DFT (PBEsol) gives neutral Cu on the Sb site in europium copper antimonide (EuCuSb) in #194 (relative to the pure elements, supercell of 24 atoms) a formation enthalpy of 2.52 eV.
r2SCAN meta-GGA gives a Cd-for-Zn substitution (site 2 of 2) in intermetallic Sr₂AuZn₃ in #69 (1 out of 18) a substitution energy of 0.01 eV.
DFT (PBEsol) predicts that In8Al2As8BiSb in Pm has a cell volume per atom of 28.7 Å³/atom.
optB88-vdW gives Nb substituting for Mo (next to 2 Mo and 6 Ta) in Ta5Mo3 in Pmm2 (1 in 12) a N(E) within ~0.4 eV of EF of 0.933 states/eV per atom.
DFT (PBEsol) predicts that a neutral Ir-site vacancy (next to 12 Ir) in intermetallic Ir₃Pt in #123 (cell size N_atoms = 48) has a N(E) within ~0.4 eV of EF of 1.080 states/eV per atom.
DFT (PBEsol) gives SnSTe in #109 a unit-cell parameter a of 7.590 angstrom and a unit cell dimension c of 11.15 angstrom.
PBEsol+D3(BJ) predicts that a neutral As vacancy (site 2 of 4) in Ga3PAs2 in Pm (24-atom cell, from the pure elements) has a formation enthalpy of 2.94 eV.
DFT (PBEsol) predicts that iron indium nitride (Fe₇InN₂) in #225 has a magnetic moment per atom of 1.28 μB/atom.
DFT (PBEsol) gives a (112̄0) slab of intermetallic BaRhCu₂ (with a thickness of about 8 Å, orientation given in the ordered crystal's own axes) a unit-cell parameter a of 5.845 angstrom, a b-axis lattice constant of 7.397 angstrom, a ⟨dNN⟩ of 2.571 angstrom and a thickness excluding van der Waals radii of 6.552 angstrom.
DFT-LDA gives the (111) surface of Cu3Zn in Pm-3m (8.4 Å film) (remark: doubtful: it includes the strain energy of another functional's geometry) a surface formation energy of 1.64 J/m^2.
HSE06 hybrid DFT gives the (112̄0) surface of hafnium nitride (Hf₃N₄) in #166 (film 5.1 angstroms in thickness) a surface formation energy of 2.56 J/m^2.
r²SCAN+D3(BJ) predicts that an I-for-S substitution (site 4 of 4) in bismuth sulfide (BiS₂) in #12 (1 out of 24) has a unit-cell parameter a of 16.00 angstrom, a b-axis lattice constant of 4.039 angstrom, a unit cell dimension c of 11.47 angstrom, an average distance from the impurity site to its closest neighbour of 2.883 angstrom and a ΔV_atom/V_atom of 2.762 %.
r2SCAN meta-GGA gives the (100) surface of palladium platinum germanide (PdPtGe) in #119 (film 6.0 angstroms in thickness) (remark: doubtful: the k-mesh, or the interpolation on it, may be too coarse) a work function Φ of 4.74 eV.
r2SCAN meta-GGA gives ordered Mg₀.₅Zn₀.₅Ga₃ in #123 a unit-cell parameter a of 4.117 angstrom and a unit cell dimension c of 8.200 angstrom.
DFT (PBEsol) predicts that a neutral Ag-site vacancy in intermetallic ScAg₂In in #225 (relative to the pure elements, supercell of 64 atoms) has a formation enthalpy of 0.73 eV.
vdW-DF3-opt2 predicts that intermetallic Pd₂Au₃Sn₂ (010) in #12 (film 8.7 angstroms in thickness) (remark: doubtful) has a N(E) within ~0.2 eV of EF of 0.385 states/eV per atom.